DFT results

compound & symmetry & theory & mean distance from Zr to its 5 nearest neighbours [Å] \\
\hline
orthorhombic ordered Hf₀.₂₅Zr₀.₇₅VSn & Amm2 & r²SCAN & 2.889 \\